cubic ZrRu(100) deposited on cubic In$_{2}$O$_{3}$(100); r²SCAN+rVV10; interface dipole -0.67 eV
MoTe$_{2}$/ZnPS$_{3}$ van der Waals heterostructure; r²SCAN+rVV10; interface dipole 0.065 eV
cubic BaO(100) deposited on hexagonal Si$_{3}$N$_{4}$(10$\bar{1}$0); r²SCAN+rVV10; interface dipole -3.89 eV
bcc Ra(100) deposited on SiO$_{2}$(100) [I$\bar{4}$2d]; r²SCAN+rVV10; interface dipole -0.87 eV
chalcopyrite-type CuPN$_{2}$(100) deposited on orthorhombic MgB$_{4}$(100); r²SCAN+rVV10; interface dipole 1.23 eV
cubic C(111) deposited on hexagonal MgTe(10$\bar{1}$0); r²SCAN+rVV10; interface dipole -0.41 eV
I4/mcm W5Si3(101) on P3121 AlPO4(10-10); r²SCAN+rVV10; interface dipole 1.18 eV
tetragonal GeO$_{2}$(110) deposited on orthorhombic Ba$_{3}$P$_{4}$(110); r²SCAN+rVV10; interface dipole 3.29 eV
CsCl-type YbPd(111) deposited on trigonal SrMg$_{2}$Sb$_{2}$(0001); r²SCAN+rVV10; interface dipole -0.92 eV
P4mm BaTiO3(110) on F-43m CdTe(110); r²SCAN+rVV10; interface dipole -0.57 eV